{"compound": "trigonal In5AlAg6O12", "space_group": "P-31m, #162", "method": "HSEsol", "remark": "doubtful: it includes the strain energy of another functional's geometry", "enthalpy of mixing ΔH_mix from the P63/mmc end members AgInO2 and AgAlO2 [meV/atom]": 23.41}